First-principles data

palladium selenide Pd9Se (space group P4/nmm, #129)
functional: r2SCAN+rVV10
ΔEf: -0.1 eV atom⁻¹

silver iron gallium selenide Ag3Fe3Ga2Se8 (space group P-4, #81)
functional: DFT-r2SCAN
G: 17 GPa
elastic modulus: 46 GPa

CaMgMo6Se8 (space group P-1)
functional: DFT-r2SCAN
G: 32 GPa
elastic modulus: 79 GPa

rhombohedral aluminum carbide
functional: DFT-r2SCAN
ionisation energy of a hydrogen-like donor: 24.7 meV
effective donor Bohr radius aD: 17.9 Å
ε_static (point-charge screening): 15.8

Pt4Cu3 intermetallic (space group P63/mmc, #194), (0001) slab
functional: DFT-r2SCAN
vacuum work function: 5.7 eV

BiSc(BO3)2 (space group R-3, #148)
functional: DFT-r2SCAN
K0: 151 GPa

cesium bismuth oxide Cs4Bi2O5 (space group Cmcm, #63)
functional: DFT-HSE06
calculated E_gap: 3.5 eV

AcGa2 (space group P6/mmm)
functional: r2SCAN+rVV10
ΔEf: -0.8 eV atom⁻¹